{"compound": "Au6Mg2Pd", "space_group": "C2/m", "method": "r2SCAN", "a-axis lattice constant [Å]": 12.45, "length of lattice vector b [Å]": 3.955, "cell length c [Å]": 6.565}